Q: What does GGA-PBEsol give for pyrite-type MgO2?
A: The static dielectric constant is 6.6.

Task: estimate the r²SCAN result for In2Sc3N5 [R3m] (on the lattice of Ga2Sc3N5).
Answer: static dielectric constant 10.6

Q: What does r²SCAN give for Au2InAsS4 [P1] (cell parameters taken from InAu2AsSe4)?
A: The static dielectric constant is 9.6.

Task: estimate the N12 result for Rb3BrI2 [P-3m1].
Answer: static dielectric constant 6.4

Q: What does GGA-PBEsol give for Cd4MgS5 [I-4m2]?
A: The static dielectric constant is 9.0.

Q: What does GGA-PBEsol give for CaMgGe2P4 [I-4] (remark: doubtful)?
A: The static dielectric constant is 16.9.

Task: estimate the GGA-PBEsol result for SnSrO3 [Imma] (strained +1.5% in shear between [010] and [100]).
Answer: static dielectric constant 19.9
Experiment gives unstrained SnSrO3 (perovskite, Pnma) a static permittivity of 18 (ceramic, 293 K, at 1 MHz).

Task: estimate the GGA-PBEsol result for wurtzite-stannite ZnCu2SiS4 (ε_biax = +1.5% in the (001) plane) (remark: doubtful).
Answer: static dielectric constant 9.8